First-principles data

crystal & symmetry & system & method & remark & result \\
\hline
Mn16SnGe & C2/m & +2.4% uniaxial strain along [010] & HSE06 & - & strain energy E$_{s}$ 4.125 meV per atom; uniaxial normal stress (compression negative) 3.817 GPa \\
gray arsenic & R$\bar{3}$m, #166 & uniaxial [11$\bar{2}$0] strain of +4.5%, laterally clamped & r2SCAN+rVV10 & - & strain energy E$_{s}$ 17.77 meV per atom; uniaxial normal stress (compression negative) 5.724 GPa \\
Pb3SSe2 & P-3m1 & +1.5% biaxial strain in the (0001) plane & r2SCAN & - & strain energy E$_{s}$ 2.968 meV per atom; mean in-plane stress σ$_{∥}$ (positive = tensile) 1.121 GPa \\
LaFCl$_{2}$ & P6$_{3}$/mmc, #194 & under biaxial strain of -1.6% in the (0001) plane & SevenNet-l3i5+D3(BJ) (machine-learned potential) & - & strain energy E$_{s}$ 5.781 meV per atom; mean in-plane stress σ$_{∥}$ (positive = tensile) -2.510 GPa \\
VTiSi$_{4}$ & F222, #22 & under biaxial strain of -1.5% in the (001) plane & MACE-MPA-0 (machine-learned potential) & - & strain energy E$_{s}$ 6.373 meV per atom; mean in-plane stress σ$_{∥}$ (positive = tensile) -5.394 GPa \\
FeNb$_{2}$S$_{6}$ & Cm, #8 & uniaxial strain ε = +0.8% along [010] & rVV10 & - & strain energy E$_{s}$ 0.488 meV per atom; uniaxial normal stress (compression negative) 1.037 GPa \\
ordered Sn$_{0.8}$Ge$_{0.2}$Te & I4/mmm, #139 & uniaxial strain ε = +1.5% along [001] & PET-OMAD-S (machine-learned potential) & - & strain energy E$_{s}$ 2.417 meV per atom; uniaxial normal stress (compression negative) 1.652 GPa \\
GeSb$_{4}$S$_{7}$ & P$\bar{3}$m1, #164 & under biaxial strain of +0.75% in the (0001) plane & r2SCAN+rVV10 & - & strain energy E$_{s}$ 0.905 meV per atom; mean in-plane stress σ$_{∥}$ (positive = tensile) 0.867 GPa \\
ordered W$_{0.5}$Mo$_{0.5}$S$_{0.5}$SeTe$_{0.5}$ & P3m1, #156 & under biaxial strain of -2% in the (0001) plane & BEEF-vdW & - & strain energy E$_{s}$ 11.71 meV per atom; mean in-plane stress σ$_{∥}$ (positive = tensile) -4.182 GPa \\
Co$_{2}$IrNi$_{3}$Ga$_{2}$ & P$\bar{4}$m2, #115 & under biaxial strain of -0.75% in the (001) plane & CHGNet 0.3.0 (machine-learned potential) & doubtful: it relaxed to a cell whose proportions differ from the given one's by over 8% & strain energy E$_{s}$ 0.722 meV per atom; mean in-plane stress σ$_{∥}$ (positive = tensile) -1.482 GPa \\
Y$_{4}$Sb$_{3}$S & Pmm2, #25 & under biaxial strain of +0.5% in the (100) plane & MACE-MPA-0 (machine-learned potential) & - & strain energy E$_{s}$ 0.488 meV per atom; mean in-plane stress σ$_{∥}$ (positive = tensile) 0.531 GPa \\
Li2PbSnS2Se2 & P2 & -1.5% biaxial strain in the (001) plane & PET-OMat-S (machine-learned potential) & doubtful: it relaxed to a cell whose proportions differ from the given one's by over 8% & strain energy E$_{s}$ 0.772 meV per atom; mean in-plane stress σ$_{∥}$ (positive = tensile) -0.263 GPa \\
Cr$_{8}$Ru & I4/mmm, #139 & under biaxial strain of -3% in the (001) plane & MACE-MPA-0 (machine-learned potential) & - & strain energy E$_{s}$ 29.14 meV per atom; mean in-plane stress σ$_{∥}$ (positive = tensile) -12.77 GPa \\
CdS (cadmium(II) sulfide) & R3m, #160 & uniaxial strain ε = -3% along [1$\bar{1}$00] & PET-OMat-S+D3(BJ) (machine-learned potential) & - & strain energy E$_{s}$ 3.072 meV per atom; uniaxial normal stress (compression negative) -1.247 GPa \\
CuAuInAlTe4 & I-4 & +1.6% biaxial strain in the (110) plane & LDA & - & strain energy E$_{s}$ 4.304 meV per atom; mean in-plane stress σ$_{∥}$ (positive = tensile) 1.545 GPa \\
chalcopyrite cadmium germanium diarsenide & - & under biaxial strain of -1.2% in the (100) plane & r2SCAN & - & strain energy E$_{s}$ 2.110 meV per atom; mean in-plane stress σ$_{∥}$ (positive = tensile) -1.091 GPa \\